Computed values

| crystal | symmetry | case | functional | remark | result |
|---|---|---|---|---|---|
| gas-phase reaction Si(NMe2)3(OEt) → Si(NMe2)3 + OEt | - | - | a collision-limit estimate on PBE0-D3(BJ) | not checked against measurements | log10 of the upper limit to the high-pressure-limit rate constant (s⁻¹) at 200 °C -31.2; log10 of the upper limit to the high-pressure-limit rate constant (s⁻¹) at 300 °C -22.0; log10 of the upper limit to the high-pressure-limit rate constant (s⁻¹) at 400 °C -15.6 |
| a-InGaZnO4 cooled at a rate of 3 × 10¹² K/s | - | O atom (bonded to 2 In, 1 Ga and 1 Zn; 3.26 Å from the defect) at an O vacancy holding one H (charge -1; as H on metal; the missing O was bonded to 1 Ga and 2 Zn; nearest metals Ga at 1.8 Å, Zn at 2.0 Å, Zn at 2.7 Å, Ga at 3.0 Å and Ga at 3.3 Å) | HSE06 on r2SCAN geometries | such values missed their lab check; a learned potential made the glass; metals trap two of the electrons, and in HSE06 such forms are almost never as stable as charge +1; includes a lasting rearrangement of the glass | C_Q(¹⁷O) 2.47 MHz |
| bare C54-phase TiSi2(001) | - | C atom (bonded to 2 C and O, and to Si of the surface) of intact adsorbed acetylacetone (enol), coverage = 0.64/nm2 | r2SCAN ΔSCF on r2SCAN+rVV10 geometries | its lab check passed, but had no case like this; the thin slab distorts; the surface is metastable, as it has a lower form | C 1s XPS peak position on a Fermi-referenced binding-energy scale calibrated with one measured line 286.11 eV |
| beta-Si3N4 | P63/m | Mn on Si's site, charge +1, spin 1, about Cs symmetry, nucleus: N with 2 Si at 1.75 to 1.76 Å and 1 Mn at 1.78 Å, 1.78 Å from the atom with the most spin, mean of 2 alike | r2SCAN on HSE06 geometries | in a test radical the isotropic part was over 25% off the all-electron value | isotropic part of the nitrogen-14 hyperfine tensor -0.05 MHz; axial part b of the ¹⁴N hyperfine interaction (A∥ = a_iso + 2b) 2.06 MHz |
| 2H-WSe2 | - | C-for-Se substitution (C_Se) | r2SCAN+rVV10 with HSE06 band edges | such peaks were too low in GaN | luminescence band maximum for radiative capture of a hole by the defect with charge -1 0.76 eV |
| (101) surface of α-cristobalite SiO2 with a single-silanol density of 4.9 nm⁻² | - | N atom (in C16H41HfN4; bonded to H, 2 C and Hf; donating an H bond to O) of reacted Hf(NEt2)4 (turned into C16H41HfN4 (with H from the slab, on O)), coverage = 0.61/nm2 | r2SCAN+rVV10 | other products may be lower | N–H bond length 1.02 Å; N-C bond length (min) 1.48 Å; longest N–C bond length 1.49 Å; N–Hf bond length 2.45 Å; H···O distance as donor D in D–H···O 2.18 Å; height z (z = 0 at the top heavy atom of the adsorbate-free surface) 2.0 Å |
| unsupported (111) nanosheet comprising 5 cationic layers of orthorhombic Pca21-HfO2 | - | polarization axis c, -1.5% applied biaxial strain, 1 OH⁻ bound to the positively poled surface and as many H⁺ to the negatively poled one per 44 Å² cell | r2SCAN+rVV10 | not checked against measurements | avg. O bond length (O CN = 2, positive polar face) 2.02 Å; mean net Bader charge of O coordinated to 2 metal atoms at the positive polar face -1.29 e; avg. O bond length (O CN = 3, positive polar face) 2.14 Å; mean net Bader charge of O coordinated to 3 metal atoms at the positive polar face -1.32 e; avg. O bond length (O CN = 4, positive polar face) 2.16 Å; mean net Bader charge of O coordinated to 4 metal atoms at the positive polar face -1.34 e |
| oxygen vacancy (V_O) in amorphous indium gallium zinc oxide with In:Ga:Zn = 2:1:1 | - | sample #3, 171 atoms | HSE06 (relaxed in HSE06) + transition-state theory with r2SCAN prefactors | a learned potential made the glass; not checked against measurements; the highest saddle's energy is only estimated | trap-limited defect diffusivity at 100 °C as log10(D in cm²/s), EF at the CBM, trapping in charge state 0 -17.7; trap-limited defect diffusivity at 200 °C as log10(D in cm²/s), EF at the CBM, trapping in charge state 0 -14.0; trap-limited defect diffusivity at 300 °C as log10(D in cm²/s), EF at the CBM, trapping in charge state 0 -11.6; trap-limited defect diffusivity at 400 °C as log10(D in cm²/s), EF at the CBM, trapping in charge state 0 -9.9 |